Computed values

| Compound | Symmetry | Case | Method | Remark | Δτ_ideal/τ_ideal(pure host) [%] |
|---|---|---|---|---|---|
| InP | F-43m | ordered alloy with Be on 1 of 8 In sites, neutral In7BeP8 cell of symmetry F-43m, in shear on (111) along [11-2], other stresses relaxed | RPBE | not checked against measurements; earlier instabilities weren't tested | 3.2 |